Simulation summary

We ran the study of a defect (r2SCAN+rVV10, against HSE06's band edges) on N_Te in monoclinic AsBiTe3 (space group P2_1/m) and found that its defect's formation energy in mid-gap, under the growth that favours it is 2.46 eV. We ran the study of a defect (r2SCAN+rVV10, against HSE06's band edges, with one trapped carrier's self-interaction removed) on Zn_Sc in orthorhombic Ba3Bi3Sc (space group Cmce) and found that its defect's formation energy in mid-gap, under the growth that favours it is 0.41 eV. We ran the study of a defect (r2SCAN, against HSE06's band edges) on interstitial Au in Ba6Ge2O (space group P21/c) and found that its defect's formation energy in mid-gap, under the growth that favours it is 0.80 eV and its interstitial's formation energy in mid-gap, from its element is -0.94 eV. We ran the study of a defect (r2SCAN+rVV10, against HSE06's band edges) on H_i in cubic As3In4Sb (space group P-43m) and found that its defect's formation energy in mid-gap, under the growth that favours it is 1.35 eV.